Relaxed structures from a DFT study of a Si dangling bond (backed by three Si) near the interface of HfO2 on Si(001)

They can include metastable forms and reference structures, such as a clean host or a free molecule. Learned potentials proposed many of the starting structures, and made any amorphous part.

A reaction's end (ClH5Hf39O90Si104), relaxed in r2SCAN:
239
Lattice="10.8885 0 0 0 10.8885 0 -0.3885 -0.5417 31.6355" pbc="T T T"
O 1.228 4.268 0.236
O 1.354 9.377 0.213
Si 7.619 8.403 0.409
Si 0.155 10.484 0.395
Si 5.337 10.722 0.436
Si 2.393 3.146 0.518
Si -0.008 5.284 0.625
Si 7.328 3.237 0.748
Si 5.761 5.045 0.73
Si 2.395 8.228 0.735
Si 1.201 1.371 1.628
Si 9.307 9.512 1.698
Si 9.264 4.087 1.834
Si 6.49 1.366 1.853
Si 3.931 4.157 1.944
Si 6.652 6.84 1.913
Si 3.913 9.536 1.905
Si 1.12 6.785 2.017
Si 7.987 0.018 3.11
Si 10.68 2.661 3.09
Si 2.514 0.074 3.155
Si 10.599 8.195 3.22
Si 5.176 2.697 3.288
Si 2.555 5.475 3.306
Si 8.03 5.498 3.271
Si 5.262 8.169 3.256
Si 9.336 1.354 4.52
Si 1.146 4.04 4.526
Si 1.136 9.572 4.518
Si 6.649 9.556 4.542
Si 3.836 1.352 4.63
Si 6.607 4.097 4.564
Si 3.89 6.841 4.641
Si 9.348 6.832 4.652
Si 5.261 -0.004 5.921
Si 10.674 0.01 5.916
Si 7.981 2.723 5.899
Si 10.726 5.429 5.928
Si 2.493 8.21 5.924
Si 2.486 2.727 5.955
Si 5.252 5.446 5.955
Si 7.964 8.199 5.953
Si 1.136 1.361 7.297
Si 6.618 1.364 7.286
Si 3.876 4.084 7.31
Si 9.342 4.08 7.27
Si 1.177 6.805 7.303
Si 6.612 6.824 7.297
Si 3.888 9.534 7.279
Si 9.334 9.539 7.312
Si 2.528 0.006 8.625
Si 7.992 5.455 8.62
Si 5.232 8.163 8.648
Si 7.967 0.003 8.673
Si 5.252 2.716 8.658
Si 10.686 2.731 8.653
Si 2.534 5.45 8.684
Si 10.69 8.161 8.662
Si 3.868 1.348 10.012
Si 9.341 1.375 10.018
Si 1.16 4.071 10.036
Si 6.638 4.107 9.979
Si 3.914 6.801 10.042
Si 9.336 6.783 10.026
Si 1.194 9.525 9.993
Si 6.582 9.516 10.022
Si 10.739 0.015 11.342
Si 5.208 -0.013 11.383
Si 2.524 2.702 11.398
Si 7.997 2.773 11.35
Si 5.286 5.421 11.382
Si 10.704 5.434 11.409
Si 7.926 8.113 11.364
Si 2.543 8.174 11.372
Si 6.566 1.447 12.632
Si 9.339 9.514 12.592
Si 3.922 4.053 12.732
Si 1.227 6.788 12.732
Si 1.178 1.344 12.798
Si 9.35 4.079 12.798
Si 6.607 6.749 12.812
Si 3.867 9.505 12.795
Si 7.974 0.065 13.815
Si 10.674 8.164 13.963
Si 5.255 2.711 14.14
Si 2.635 5.431 14.106
Si 5.203 8.101 14.149
Si 2.527 -0.012 14.198
Si -0.141 2.745 14.176
Si 7.982 5.387 14.21
Si 6.673 9.607 15.156
Si 9.229 1.335 15.312
Si 9.461 6.776 15.418
Si 1.109 9.43 15.434
Si 1.305 4.103 15.527
Si 3.953 1.313 15.574
Si 6.586 4.034 15.613
Si 3.914 6.737 15.654
Si 8.101 8.35 16.433
Si 10.315 -0.28 16.561
Si 0.332 5.875 16.727
Si 1.973 7.633 16.671
Si 5.546 -0.008 16.758
Si 7.67 2.303 16.799
Si 2.909 2.971 16.904
Si 5.141 5.211 17.117
O 9.165 9.494 17.202
O 6.624 1.118 17.34
O 6.963 7.651 17.323
O 4.029 4.024 17.59
O 10.585 0.421 18.029
H 8.366 2.849 17.991
O 5.002 9.893 17.971
H 2.153 8.069 18.074
O -0.016 5.413 18.236
O 2.359 2.326 18.306
O 5.741 5.753 18.547
Hf 5.985 7.985 19.045
Hf 9.227 10.215 19.313
O 7.731 8.952 19.406
Hf 0.997 1.38 19.463
O 1.681 10.282 19.539
O 3.919 7.88 19.583
Hf 3.683 9.984 19.706
O 10.572 2.819 19.789
O 8.576 6.127 19.848
O 8.076 0.88 19.892
O 4.321 1.05 19.948
O 5.973 2.998 20.032
Hf 10.114 4.838 19.971
Hf 3.935 3.159 20.19
O 10.13 8.724 20.291
O 2.486 4.548 20.488
Hf 6.835 4.942 20.453
O 5.504 9.723 20.624
O 8.503 3.755 20.662
O 10.49 0.359 20.785
Hf 6.239 0.903 20.778
O 6.527 7.118 20.767
O 2.086 1.956 21.071
O 4.822 5.048 21.056
Hf 3.347 6.609 21.14
Hf 8.404 7.832 21.178
Hf 9.211 1.989 21.384
O 0.352 5.254 21.543
Hf 0.863 9.556 21.474
O 1.53 7.622 21.575
O 2.95 10.05 21.638
O 7.669 9.846 21.876
O 7.308 1.929 22.197
O 4.055 2.864 22.231
Hf 1.67 3.795 22.288
O 4.429 7.663 22.338
O 9.15 6.315 22.421
O 6.907 4.902 22.51
O -0.222 2.81 22.564
O 5.252 0.438 22.661
Hf 3.209 0.849 22.736
Hf 5.737 9.09 22.743
O 10.202 8.699 22.835
O 3.044 5.431 22.925
Hf 0.172 6.738 23
Hf 5.012 4.513 23.216
O 1.067 -0.268 23.268
O 7.444 7.935 23.26
O 9.235 0.745 23.377
O 2.05 2.231 23.672
Hf 8.655 9.727 23.723
Hf 7.859 5.976 24.023
Hf 0.211 1.459 24.076
Hf 6.82 1.455 24.113
O 0.884 5.031 24.06
O 1.644 7.73 24.341
O 5.926 3.198 24.435
O 6.749 10.332 24.409
O 3.275 -0.243 24.522
O 5.749 5.979 24.512
O 5 8.604 24.759
Hf 2.634 5.995 24.946
O 9.958 6.629 24.855
O 3.683 4.251 25.061
O 8.577 4.382 25.217
Hf 1.644 9.553 25.28
O 0.343 2.86 25.515
O 5.209 1.267 25.622
O 8.063 1.483 25.749
O 8.929 9.585 25.72
O 0.631 0.345 25.811
Hf 10.551 4.779 25.796
O 7.675 7.025 25.844
Hf 4.732 10.254 25.925
Hf 5.697 7.242 26.083
Hf 4.503 3.008 26.323
O 1.445 5.649 26.546
O 3.686 6.847 26.466
Hf 9.43 7.685 26.613
O 0.379 8.632 26.761
O 3.031 9.48 26.811
Hf 7.868 3.264 26.877
O 6.015 4.206 26.881
O 6.281 9.231 27.034
Hf 7.941 -0.224 27.241
Hf 0.653 1.853 27.298
O 2.638 2.637 27.267
O 9.849 3.323 27.346
O 9.921 5.918 27.547
O 4.505 0.291 27.974
O 9.78 0.578 28.033
O 7.087 1.65 27.953
Hf 2.366 6.653 28.128
O 6.172 6.754 28.103
O 8.924 8.903 28.196
O 1.436 0.171 28.523
O 3.765 5.301 28.606
O 4.801 2.951 28.747
O 7.864 4.338 28.71
Hf -0.003 9.624 28.693
H 9.563 1.073 28.897
Hf 5.915 4.902 28.881
Hf 3.158 9.935 28.871
O 0.739 2.97 28.974
Hf 2.654 3.616 29.113
Hf 10.141 4.491 29.114
O 1.668 8.438 29.053
O 6.964 -0.458 29.193
O 1.298 5.333 29.187
O 4.389 8.41 29.219
Hf 6.374 8.471 29.208
Hf 5.686 1.167 29.289
Cl 9.345 2.254 30.399
O 7.467 7.356 30.521
O 10.222 10.121 30.485
O 4.4 -0.058 30.634
O 2.829 2.48 30.753
O 5.344 4.9 30.79
H 6.761 2.361 30.888
O 9.879 5.342 30.894
H 2.655 6.994 31.221
O 6.073 9.04 31.58

A reaction's end (ClH5Hf39O90Si104), relaxed in r2SCAN:
239
Lattice="10.8885 0 0 0 10.8885 0 -0.3885 -0.5417 31.6355" pbc="T T T"
O 6.543 9.677 0.015
H 7.882 5.568 0.069
O 1.361 9.384 0.174
O 1.216 4.151 0.318
Si 7.641 8.455 0.418
Si 0.169 10.493 0.407
Si 5.426 10.816 0.484
Si 2.42 3.066 0.562
Si 0.041 5.231 0.66
Si 2.437 8.271 0.713
Si 5.79 4.982 0.766
Si 7.479 3.246 1.036
Si 1.228 1.336 1.7
Si 9.35 9.503 1.731
Si 6.66 6.852 1.898
Si 3.961 9.576 1.896
Si 6.557 1.362 1.997
Si 3.968 4.101 1.972
Si 9.371 4.137 2.041
Si 1.181 6.792 1.99
Si 8.054 -0.007 3.187
Si 2.557 0.054 3.202
Si 10.761 2.647 3.2
Si 10.652 8.18 3.231
Si 2.6 5.468 3.304
Si 8.04 5.564 3.339
Si 5.282 8.177 3.258
Si 5.215 2.7 3.372
Si 9.382 1.343 4.589
Si 1.218 4.048 4.582
Si 6.643 4.12 4.62
Si 6.681 9.537 4.577
Si 1.174 9.555 4.551
Si 3.867 1.342 4.682
Si 3.923 6.842 4.65
Si 9.391 6.862 4.701
Si 8.016 2.725 5.94
Si 5.299 -0.015 5.956
Si 10.721 -0.005 5.963
Si 2.538 2.728 6.009
Si 10.761 5.43 5.958
Si 5.279 5.461 5.993
Si 2.527 8.196 5.952
Si 8 8.208 6.002
Si 1.175 1.359 7.333
Si 6.649 1.362 7.318
Si 9.379 4.081 7.302
Si 1.208 6.802 7.336
Si 6.646 6.826 7.333
Si 3.92 9.524 7.306
Si 3.918 4.09 7.353
Si 9.366 9.544 7.357
Si 8.023 5.451 8.648
Si 2.562 0 8.652
Si 7.997 0.008 8.708
Si 5.288 2.715 8.691
Si 10.717 2.727 8.681
Si 2.562 5.448 8.717
Si 5.262 8.162 8.679
Si 10.719 8.156 8.694
Si 3.896 1.346 10.036
Si 9.369 1.378 10.046
Si 6.67 4.105 10.007
Si 1.223 9.524 10.017
Si 6.609 9.517 10.048
Si 1.188 4.069 10.062
Si 3.942 6.801 10.068
Si 9.362 6.78 10.052
Si -0.124 0.013 11.361
Si 5.232 -0.015 11.405
Si 2.549 2.697 11.419
Si 8.024 2.772 11.376
Si 5.311 5.417 11.403
Si 10.727 5.43 11.43
Si 7.949 8.109 11.386
Si 2.568 8.171 11.392
Si 6.586 1.446 12.648
Si 9.361 9.513 12.606
Si 3.944 4.051 12.748
Si 1.248 6.786 12.748
Si 1.199 1.342 12.815
Si 9.372 4.078 12.818
Si 6.629 6.745 12.83
Si 3.888 9.503 12.81
Si 7.991 0.061 13.824
Si 10.692 8.16 13.974
Si 2.652 5.428 14.117
Si 2.547 -0.016 14.209
Si -0.123 2.741 14.189
Si 5.276 2.708 14.153
Si 8 5.382 14.227
Si 5.22 8.097 14.161
Si 6.688 9.604 15.161
Si 9.241 1.335 15.317
Si 9.476 6.773 15.426
Si 1.127 9.428 15.44
Si 1.318 4.1 15.534
Si 3.969 1.311 15.578
Si 6.602 4.029 15.626
Si 3.927 6.737 15.661
Si 8.112 8.343 16.437
Si 10.33 -0.281 16.554
Si 0.345 5.873 16.73
Si 1.985 7.63 16.676
Si 5.556 -0.014 16.758
Si 7.683 2.295 16.811
Si 2.917 2.964 16.904
Si 5.146 5.205 17.114
O 9.182 9.489 17.196
O 6.638 1.106 17.345
O 6.975 7.645 17.325
O 4.032 4.022 17.581
O 10.59 0.43 18.016
H 8.382 2.838 18.001
O 4.999 9.88 17.957
H 2.151 8.067 18.079
O -0.008 5.414 18.238
O 2.366 2.313 18.3
O 5.74 5.752 18.541
Hf 5.971 7.983 19.036
Hf 9.232 10.217 19.292
O 7.716 8.971 19.399
Hf 0.995 1.384 19.457
O 1.665 10.276 19.522
O 3.9 7.857 19.561
Hf 3.666 9.97 19.686
O 10.575 2.824 19.779
O 8.566 6.134 19.824
O 8.086 0.878 19.872
O 4.333 1.027 19.931
O 5.975 2.994 20.002
Hf 10.103 4.841 19.965
Hf 3.951 3.135 20.201
O 10.116 8.721 20.276
Hf 6.822 4.932 20.43
O 2.484 4.523 20.478
O 8.497 3.757 20.65
O 5.476 9.683 20.602
O 6.515 7.114 20.75
O 10.487 0.358 20.768
Hf 6.249 0.841 20.765
O 4.814 5.03 21.047
O 2.092 1.942 21.066
Hf 3.328 6.58 21.116
Hf 8.387 7.828 21.149
Hf 9.201 1.987 21.372
O 0.35 5.259 21.526
Hf 0.853 9.555 21.455
O 1.515 7.621 21.559
O 2.941 10.044 21.617
O 7.592 9.896 21.874
O 7.291 1.92 22.165
O 4.081 2.832 22.239
Hf 1.655 3.785 22.271
O 4.401 7.64 22.309
O 9.132 6.323 22.387
O -0.229 2.811 22.546
O 6.898 4.917 22.48
O 5.241 0.415 22.633
Hf 3.2 0.838 22.73
Hf 5.685 9.07 22.74
O 10.166 8.713 22.816
O 3.043 5.397 22.917
Hf 0.154 6.744 22.979
O 1.059 -0.283 23.249
Hf 5.026 4.493 23.221
O 7.42 7.953 23.234
O 9.237 0.741 23.335
O 2.036 2.228 23.664
Hf 8.614 9.745 23.685
O 0.863 5.018 24.031
Hf 7.825 5.997 23.992
Hf 0.203 1.455 24.069
Hf 6.763 1.477 24.072
O 1.631 7.698 24.321
O 6.053 3.263 24.438
O 3.284 -0.295 24.47
O 5.712 5.985 24.485
O 6.67 10.343 24.458
O 4.962 8.556 24.73
O 9.927 6.64 24.81
Hf 2.628 5.962 24.921
O 3.666 4.2 25.075
O 8.553 4.41 25.163
Hf 1.633 9.547 25.23
O 5.082 1.327 25.513
O 0.252 2.839 25.519
O 8.045 1.515 25.676
Hf 10.512 4.776 25.733
O 8.876 9.583 25.667
O 0.708 0.374 25.777
O 7.641 6.995 25.845
Hf 4.787 10.255 25.853
Hf 5.665 7.228 26.097
Hf 4.363 2.958 26.413
O 1.407 5.62 26.502
O 3.654 6.79 26.478
Hf 9.406 7.741 26.548
O 0.343 8.68 26.711
O 3.048 9.42 26.74
Hf 7.754 3.304 26.769
O 5.891 4.213 26.89
O 6.213 9.158 27.01
Hf 7.997 -0.133 27.217
Hf 0.454 1.803 27.339
O 2.479 2.673 27.328
O 9.738 3.341 27.32
O 9.911 5.96 27.475
O 9.791 0.467 27.846
O 7.006 1.69 27.837
O 4.455 0.307 27.88
Hf 2.287 6.621 28.078
O 6.07 6.733 28.141
O 8.884 8.86 28.189
O 1.405 0.192 28.526
O 4.694 2.934 28.721
O 7.813 4.364 28.667
O 3.651 5.284 28.694
Hf -0.105 9.694 28.683
Hf 3.09 9.896 28.706
Hf 5.82 4.87 28.879
Hf 10.067 4.585 28.978
O 1.631 8.419 28.965
O 6.949 -0.434 29.077
O 0.503 2.939 29.077
Hf 2.489 3.592 29.148
O 1.183 5.317 29.133
Hf 5.631 1.155 29.225
Hf 6.395 8.5 29.152
O 4.431 8.567 29.331
O 7.497 7.441 30.522
O 10.209 10.214 30.518
O 4.564 0.131 30.73
Cl 7.702 2.079 30.708
O 2.757 2.426 30.749
O 5.309 4.723 30.81
O 9.914 5.147 30.88
H 2.694 7.037 31.197
H 8.048 5.229 31.251

A reaction's end (ClH5Hf39O90Si104), relaxed in r2SCAN:
239
Lattice="10.8885 0 0 0 10.8885 0 -0.3885 -0.5417 31.6355" pbc="T T T"
O 1.229 4.274 0.245
O 1.369 9.391 0.182
Si 7.635 8.419 0.421
Si 0.16 10.487 0.386
Si 2.388 3.145 0.534
Si 5.383 10.748 0.494
Si -0.002 5.301 0.625
Si 5.768 5.047 0.745
Si 2.407 8.247 0.723
Si 7.34 3.244 0.775
Si 1.199 1.373 1.637
Si 9.329 9.516 1.711
Si 9.273 4.106 1.847
Si 6.517 1.385 1.908
Si 6.659 6.852 1.917
Si 3.922 9.548 1.908
Si 3.936 4.158 1.952
Si 1.135 6.803 2.012
Si 8.014 0.024 3.133
Si 10.686 2.672 3.098
Si 2.521 0.083 3.161
Si 10.617 8.204 3.229
Si 5.183 2.715 3.313
Si 2.564 5.488 3.306
Si 8.036 5.514 3.282
Si 5.268 8.179 3.261
Si 9.351 1.367 4.537
Si 1.155 4.053 4.529
Si 1.148 9.583 4.528
Si 6.659 9.564 4.55
Si 3.84 1.361 4.64
Si 6.616 4.115 4.58
Si 3.899 6.851 4.646
Si 9.358 6.845 4.66
Si 5.27 0.005 5.926
Si 10.689 0.021 5.927
Si 7.99 2.734 5.909
Si 10.734 5.439 5.932
Si 2.503 8.22 5.931
Si 2.493 2.739 5.961
Si 5.259 5.461 5.966
Si 7.974 8.209 5.96
Si 1.147 1.374 7.306
Si 6.625 1.374 7.292
Si 3.883 4.095 7.316
Si 9.351 4.091 7.277
Si 1.185 6.815 7.307
Si 6.621 6.837 7.306
Si 3.898 9.543 7.285
Si 9.342 9.551 7.317
Si 2.538 0.017 8.63
Si 8 5.465 8.624
Si 7.974 0.014 8.678
Si 5.259 2.727 8.662
Si 10.693 2.742 8.659
Si 2.541 5.461 8.689
Si 5.24 8.175 8.654
Si 10.697 8.171 8.665
Si 3.875 1.359 10.016
Si 9.347 1.386 10.022
Si 1.167 4.082 10.04
Si 6.645 4.118 9.982
Si 3.921 6.812 10.045
Si 9.343 6.793 10.029
Si 1.202 9.536 9.995
Si 6.59 9.528 10.027
Si 10.746 0.025 11.342
Si 5.215 -0.002 11.386
Si 2.53 2.712 11.4
Si 8.003 2.783 11.352
Si 5.293 5.43 11.383
Si 10.71 5.445 11.411
Si 7.932 8.123 11.366
Si 2.55 8.184 11.373
Si 6.571 1.457 12.634
Si 9.345 9.524 12.591
Si 3.928 4.063 12.732
Si 1.233 6.799 12.733
Si 1.183 1.354 12.798
Si 9.355 4.089 12.799
Si 6.614 6.758 12.812
Si 3.873 9.515 12.795
Si 7.98 0.075 13.813
Si 10.679 8.174 13.962
Si 5.26 2.721 14.14
Si 2.641 5.441 14.104
Si 5.208 8.11 14.148
Si 2.532 -0.002 14.196
Si -0.136 2.754 14.175
Si 7.987 5.396 14.21
Si 6.678 9.616 15.152
Si 9.233 1.345 15.31
Si 9.465 6.786 15.415
Si 1.114 9.441 15.431
Si 1.31 4.112 15.524
Si 3.956 1.323 15.572
Si 6.59 4.042 15.611
Si 3.919 6.748 15.652
Si 8.106 8.359 16.43
Si 10.32 -0.27 16.555
Si 0.339 5.888 16.719
Si 1.978 7.644 16.666
Si 5.55 0 16.752
Si 7.673 2.311 16.797
Si 2.91 2.98 16.901
Si 5.143 5.219 17.11
O 9.171 9.503 17.198
O 6.627 1.126 17.338
O 6.971 7.663 17.323
O 4.03 4.033 17.589
O 10.586 0.434 18.023
H 8.371 2.857 17.988
O 5.005 9.898 17.962
H 2.149 8.076 18.071
O -0.003 5.43 18.231
O 2.36 2.334 18.304
O 5.747 5.763 18.538
Hf 5.984 8 19.039
Hf 9.231 10.224 19.304
O 7.73 8.969 19.406
Hf 0.997 1.387 19.459
O 1.671 10.286 19.53
O 3.915 7.881 19.568
Hf 3.677 9.985 19.692
O 10.574 2.831 19.777
O 8.58 6.143 19.837
O 8.081 0.889 19.872
O 4.32 1.051 19.929
O 5.973 3.001 20.016
Hf 10.118 4.853 19.958
Hf 3.934 3.159 20.175
O 10.129 8.73 20.283
Hf 6.831 4.956 20.427
O 2.48 4.545 20.474
O 8.502 3.766 20.63
O 5.499 9.723 20.611
O 10.48 0.368 20.79
Hf 6.241 0.905 20.753
O 6.528 7.132 20.76
O 4.819 5.049 21.033
O 2.085 1.953 21.064
Hf 3.335 6.599 21.118
Hf 8.407 7.841 21.173
Hf 9.207 2.014 21.36
O 0.349 5.245 21.541
Hf 0.86 9.552 21.46
O 1.518 7.619 21.561
O 2.951 10.053 21.621
O 7.66 9.86 21.887
O 7.319 1.929 22.168
O 4.053 2.865 22.217
Hf 1.673 3.786 22.281
O 4.417 7.654 22.313
O 9.145 6.32 22.407
O 6.912 4.921 22.476
O 5.269 0.461 22.636
O -0.222 2.788 22.554
Hf 3.22 0.847 22.727
Hf 5.719 9.075 22.731
O 10.177 8.7 22.831
O 3.045 5.422 22.907
Hf 0.167 6.728 22.997
Hf 5.028 4.507 23.197
O 1.052 -0.289 23.25
O 7.429 7.932 23.262
O 9.163 0.782 23.515
O 2.056 2.223 23.669
Hf 8.633 9.721 23.731
O 0.884 5.005 24.049
Hf 7.85 5.978 24.008
Hf 0.222 1.443 24.075
Hf 6.797 1.451 24.077
O 1.64 7.696 24.318
O 3.311 -0.316 24.45
O 6.007 3.219 24.382
O 6.684 10.322 24.42
O 5.745 5.964 24.498
O 4.989 8.553 24.731
O 9.951 6.603 24.841
Hf 2.642 5.977 24.924
O 3.683 4.222 25.028
O 8.581 4.363 25.189
Hf 1.671 9.536 25.241
O 5.091 1.299 25.526
O 0.286 2.814 25.532
O 8.867 9.537 25.715
O 0.751 0.35 25.77
Hf 10.559 4.751 25.788
O 7.823 1.458 25.919
O 7.67 6.962 25.862
Hf 4.81 10.238 25.86
Hf 5.69 7.225 26.09
Hf 4.398 2.972 26.336
O 1.448 5.605 26.521
O 3.674 6.817 26.464
Hf 9.437 7.666 26.6
O 0.365 8.639 26.72
Hf 7.834 3.336 26.823
O 3.081 9.462 26.759
O 5.949 4.14 26.892
O 6.249 9.159 27.021
Hf 8.053 -0.23 27.301
Hf 0.525 1.774 27.344
O 2.602 2.616 27.286
O 9.795 3.306 27.353
O 9.94 5.898 27.523
O 9.866 0.411 27.812
O 4.557 0.295 27.933
Hf 2.327 6.599 28.106
O 6.107 6.721 28.114
O 8.903 8.833 28.216
O 7.389 1.788 28.333
O 1.459 0.17 28.554
O 3.732 5.252 28.605
O 7.846 4.406 28.671
Hf -0.042 9.659 28.682
O 4.802 2.895 28.773
Hf 3.142 9.885 28.752
Hf 5.874 4.87 28.889
O 0.696 2.955 28.974
O 1.685 8.413 28.974
O 6.934 -0.455 29.136
H 8.063 1.941 29.075
Hf 2.606 3.576 29.119
Hf 10.113 4.491 29.115
O 1.267 5.306 29.186
Hf 6.397 8.447 29.18
O 4.433 8.478 29.306
Hf 5.604 1.112 29.362
Cl 9.334 2.311 30.442
O 7.47 7.368 30.534
O 10.199 10.128 30.487
O 4.471 0.028 30.709
O 2.808 2.459 30.763
O 5.343 4.887 30.8
H 6.734 2.334 30.927
O 9.887 5.361 30.893
H 2.669 7.006 31.214
O 6.122 9.085 31.626

A reaction's end (ClH5Hf39O90Si104), relaxed in r2SCAN:
239
Lattice="10.8885 0 0 0 10.8885 0 -0.3885 -0.5417 31.6355" pbc="T T T"
O 1.389 9.413 0.181
O 1.199 4.183 0.281
Si 7.675 8.429 0.365
Si 0.189 10.516 0.395
Si 5.363 10.721 0.397
Si 2.411 3.114 0.544
Si 10.879 5.232 0.64
Si 5.929 5.009 0.748
Si 2.435 8.265 0.699
Si 7.579 3.232 1.004
Si 1.257 1.355 1.686
Si 9.358 9.515 1.692
Si 6.546 1.343 1.881
Si 4.022 4.144 1.905
Si 6.746 6.856 1.9
Si 3.967 9.538 1.902
Si 1.166 6.787 1.955
Si 9.409 4.127 2.079
Si 8.043 -0.001 3.128
Si 2.58 0.057 3.182
Si 10.802 2.638 3.209
Si 5.323 8.163 3.243
Si 10.659 8.189 3.202
Si 5.235 2.695 3.295
Si 2.624 5.477 3.256
Si 8.08 5.559 3.357
Si 1.187 9.559 4.524
Si 9.385 1.334 4.555
Si 3.901 1.352 4.645
Si 1.26 4.056 4.564
Si 6.654 4.103 4.587
Si 3.943 6.836 4.622
Si 6.706 9.543 4.553
Si 9.427 6.872 4.698
Si 5.324 -0.009 5.929
Si 10.729 -0.007 5.936
Si 8.034 2.722 5.914
Si 10.799 5.435 5.943
Si 2.55 8.2 5.922
Si 2.573 2.729 5.987
Si 5.294 5.45 5.965
Si 8.023 8.214 5.985
Si 1.193 1.361 7.301
Si 6.672 1.363 7.299
Si 3.942 4.088 7.34
Si 9.402 4.082 7.273
Si 1.24 6.808 7.32
Si 6.664 6.824 7.303
Si 3.941 9.53 7.279
Si 9.388 9.545 7.344
Si 2.58 0.003 8.626
Si 8.044 5.453 8.622
Si 8.018 0.011 8.693
Si 5.312 2.714 8.676
Si 10.739 2.729 8.657
Si 2.588 5.45 8.702
Si 5.282 8.163 8.652
Si 10.744 8.158 8.677
Si 3.915 1.347 10.016
Si 9.392 1.383 10.028
Si 1.207 4.071 10.043
Si 6.694 4.108 9.989
Si 9.383 6.78 10.031
Si 1.245 9.528 9.999
Si 6.628 9.517 10.028
Si 3.966 6.805 10.051
Si -0.103 0.016 11.345
Si 5.251 -0.014 11.386
Si 2.569 2.699 11.401
Si 8.046 2.775 11.36
Si 5.335 5.42 11.386
Si 10.746 5.431 11.413
Si 7.97 8.111 11.367
Si 2.59 8.174 11.376
Si 6.606 1.448 12.63
Si 9.381 9.515 12.59
Si 3.964 4.054 12.731
Si 1.267 6.79 12.731
Si 1.22 1.345 12.801
Si 9.392 4.081 12.804
Si 6.651 6.748 12.815
Si 3.909 9.506 12.796
Si 8.011 0.064 13.81
Si 10.712 8.163 13.961
Si 5.295 2.711 14.137
Si 2.67 5.431 14.101
Si 5.242 8.1 14.147
Si 2.566 -0.014 14.196
Si -0.103 2.744 14.176
Si 8.021 5.386 14.214
Si 6.708 9.608 15.149
Si 9.261 1.336 15.305
Si 9.496 6.778 15.416
Si 1.145 9.432 15.429
Si 1.337 4.106 15.521
Si 3.987 1.316 15.566
Si 6.62 4.033 15.611
Si 3.946 6.74 15.645
Si 8.131 8.348 16.429
Si 10.348 -0.278 16.549
Si 5.574 -0.009 16.747
Si 0.364 5.878 16.725
Si 2.006 7.634 16.664
Si 7.702 2.3 16.797
Si 2.933 2.969 16.892
Si 5.163 5.21 17.102
O 9.2 9.493 17.188
O 6.656 1.113 17.33
O 6.99 7.65 17.312
O 4.05 4.027 17.565
O 5.018 9.888 17.948
O 10.606 0.434 18.011
H 8.4 2.845 17.986
H 2.181 8.071 18.066
O 0.011 5.421 18.233
O 2.376 2.322 18.286
O 5.755 5.757 18.529
Hf 5.988 7.991 19.025
Hf 9.247 10.225 19.291
O 7.734 8.975 19.387
Hf 1.012 1.394 19.453
O 1.684 10.287 19.52
O 3.92 7.871 19.56
Hf 3.686 9.983 19.685
O 10.591 2.835 19.771
O 8.588 6.14 19.823
O 8.1 0.89 19.862
O 4.349 1.043 19.916
O 5.99 3.004 20.004
Hf 10.126 4.851 19.966
Hf 3.963 3.149 20.202
O 10.132 8.733 20.281
Hf 6.841 4.941 20.428
O 2.5 4.538 20.477
O 8.517 3.767 20.649
O 5.5 9.702 20.598
O 6.533 7.118 20.734
O 10.502 0.37 20.762
Hf 6.264 0.863 20.754
O 4.831 5.042 21.045
O 2.107 1.955 21.062
Hf 3.351 6.598 21.122
Hf 8.4 7.839 21.146
Hf 9.22 1.996 21.369
O 0.37 5.273 21.532
Hf 0.874 9.57 21.458
O 1.539 7.636 21.564
O 2.964 10.054 21.614
O 7.628 9.9 21.861
O 7.31 1.926 22.161
O 4.085 2.85 22.237
Hf 1.676 3.801 22.275
O 4.43 7.656 22.309
O 9.158 6.341 22.388
O -0.21 2.824 22.539
O 6.917 4.928 22.477
O 5.251 0.434 22.628
Hf 3.204 0.848 22.735
Hf 5.709 9.096 22.739
O 10.202 8.73 22.828
O 3.058 5.418 22.922
Hf 0.181 6.761 22.986
O 1.088 -0.247 23.233
Hf 5.04 4.507 23.218
O 7.437 7.961 23.218
O 9.255 0.753 23.335
O 2.053 2.249 23.669
Hf 8.637 9.755 23.684
O 0.884 5.034 24.045
Hf 7.851 6.01 23.985
Hf 0.218 1.472 24.065
Hf 6.772 1.472 24.064
O 1.655 7.717 24.335
O 6.052 3.257 24.42
O 6.697 10.339 24.426
O 3.293 -0.276 24.48
O 5.735 5.995 24.48
O 4.97 8.58 24.733
O 9.952 6.655 24.818
Hf 2.641 5.977 24.94
O 3.683 4.218 25.076
O 8.572 4.425 25.164
Hf 1.654 9.561 25.261
O 5.105 1.321 25.527
O 0.257 2.855 25.518
O 8.046 1.511 25.68
Hf 10.536 4.799 25.749
O 8.893 9.601 25.671
O 0.709 0.386 25.775
O 7.662 7.03 25.818
Hf 4.769 10.261 25.883
Hf 5.685 7.245 26.076
Hf 4.378 2.962 26.403
O 1.429 5.655 26.532
O 3.684 6.802 26.49
Hf 9.416 7.756 26.554
Hf 7.776 3.299 26.748
O 0.356 8.691 26.731
O 3.047 9.456 26.771
O 5.916 4.206 26.859
O 6.235 9.179 27.011
Hf 8.006 -0.145 27.23
Hf 0.458 1.817 27.335
O 2.476 2.705 27.311
O 9.753 3.362 27.321
O 9.9 5.976 27.483
O 9.795 0.49 27.849
O 7.005 1.681 27.846
O 4.465 0.319 27.904
Hf 2.34 6.681 28.114
O 6.141 6.724 28.096
O 8.891 8.888 28.187
O 1.426 0.213 28.521
O 7.825 4.346 28.642
O 4.698 2.955 28.684
O 3.67 5.314 28.743
Hf -0.077 9.718 28.672
Hf 5.854 4.879 28.842
Hf 3.128 9.926 28.808
Hf 10.046 4.605 28.992
O 1.637 8.46 29.006
O 6.928 -0.445 29.112
O 0.502 2.972 29.073
Hf 2.469 3.638 29.113
O 1.177 5.368 29.146
Hf 6.376 8.478 29.137
Hf 5.657 1.173 29.228
O 4.388 8.42 29.19
O 7.517 7.396 30.479
O 10.23 10.235 30.511
O 4.386 -0.109 30.6
Cl 7.859 2.063 30.698
O 2.741 2.453 30.719
O 5.517 4.782 30.799
O 9.753 5.1 30.905
H 4.56 2.236 30.958
H 5.289 2.194 31.183
H 2.699 7.047 31.179
O 6.113 9.051 31.573
